Crystal & Space group & Theory & Mean electron mass [electron masses] \\
\hline
scandium titanium oxide Sc2TiO5 & Pnma & r2SCAN & 2.60 \\